Simulation summary

At the r²SCAN level, V<sub>12</sub>AuGa<sub>3</sub> (space group Pmmm) shows a ρ<sub>calc</sub> of 7.54 g/cm3, a signed distance to the hull of all other phases (positive above) of 20 meV atom⁻¹, a cohesive energy (E<sub>coh</sub>) of 4.47 eV per atom and a N(E<sub>F</sub>) of 0.95 per eV per atom.
At the r2SCAN+rVV10 level, RbSn<sub>3</sub>As<sub>3</sub> (space group Pnma) shows a ρ<sub>calc</sub> of 5.27 g/cm3, a signed distance to the hull of all other phases (positive above) of -47 meV atom⁻¹ and a cohesive energy (E<sub>coh</sub>) of 3.22 eV per atom.
According to r2SCAN+rVV10, Ba<sub>2</sub>In (space group Pnma) has a ρ<sub>calc</sub> of 5.01 g/cm3, a cohesive energy (E<sub>coh</sub>) of 2.80 eV per atom and a N(E<sub>F</sub>) of 1.353 per eV per atom.
According to r2SCAN+U, CaMnGeO<sub>4</sub> (space group Pnma) has a ρ<sub>calc</sub> of 4.08 g/cm3 and a signed distance to the hull of all other phases (positive above) of -16 meV atom⁻¹.
According to r2SCAN+rVV10, Ba4In2Te2S5 (space group P4/mbm) has a ρ<sub>calc</sub> of 5.13 g/cm3, a signed distance to the hull of all other phases (positive above) of -26 meV atom⁻¹ and a cohesive energy (E<sub>coh</sub>) of 4.46 eV per atom.
At the r²SCAN level, Rh<sub>3</sub>Sn<sub>4</sub> (space group C2/m) shows a ρ<sub>calc</sub> of 9.29 g/cm3, a signed distance to the hull of all other phases (positive above) of 46 meV atom⁻¹, a cohesive energy (E<sub>coh</sub>) of 4.57 eV per atom and a N(E<sub>F</sub>) of 0.45 per eV per atom.
According to r²SCAN, V<sub>6</sub>Mo<sub>5</sub>Al (space group Immm) has a ρ<sub>calc</sub> of 7.87 g/cm3, a signed distance to the hull of all other phases (positive above) of 15 meV atom⁻¹, a cohesive energy (E<sub>coh</sub>) of 5.13 eV per atom and a N(E<sub>F</sub>) of 0.69 per eV per atom.
According to r2SCAN+rVV10, iron thiogallate (space group P-3m1) has a ρ<sub>calc</sub> of 3.85 g/cm3 and a signed distance to the hull of all other phases (positive above) of 27 meV atom⁻¹.